At the DFT-r2SCAN level, a neutral F interstitial in HgMnF6 (space group R-3) (32-atom cell) shows a maximum host-atom displacement Δr$_{max}$ of 0.566 Å. According to HSE06+D3, a freestanding sheet of InGeS$_3$ (space group P$\bar{3}$1m, #162) (2L) has an electron affinity χ of 4.3 eV. According to DFT-HSE06, the Fe$_\text{Rh}^{×}$ defect in Ca$_3$RhFeO$_6$ (space group R$\bar{3}$c, #167) (44-atom supercell, referenced to the pure elements) has a formation energy of -1.4 eV. According to DFT-r2SCAN, the Cu$_\text{Pt}$ defect in LaPt$_4$Ag (space group F$\bar{4}$3m, #216) (1 out of 16) has a mean density of states in a window of roughly ±0.4 eV centred on E$_F$ of 0.567 states/eV per atom.